First-principles data

- AlCl3 [#12]: HSE06@PBE calculated bandgap 6.60 eV
- MnCoSn2 [#225], substitutional Pb on the Sn site (Pb_Sn), 25% Pb: PBEsol (remark: not the ground state) lattice constant a 6.449 angstrom, average nearest-neighbor distance at the 8-coordinate dopant site 2.900 angstrom
- WSeTe [#164], freestanding sheet, 1 layer: r²SCAN+D3(BJ) (remark: doubtful) EA 4.01 eV
- ZrTiN2 [#12]: PBE volume 10.9 Å3/atom
- Cd4Zn2S3Se3 [P3m1], Br substituting for S (next to 1 Cd and 3 Zn), 1 in 9: PBEsol (remark: doubtful: the moment doesn't fit the electron count, so bands are partly filled on this k-mesh) calculated max. energy gap near EF 0.673 eV, calculated HOMO-LUMO energy gap ΔEHL 0.000 eV
- TiVO4(100) surface [#119], 5.6 Å film: PBEsol magnetization M 0.13 μB/atom
- LaYO3 [#156]: HSE06@PBE calculated bandgap 5.92 eV
- tetragonal WSi2(001) surface [#139], 7.8 Å film: AM05 average DOS within approximately ±0.2 eV of the Fermi level 0.614 states/eV per atom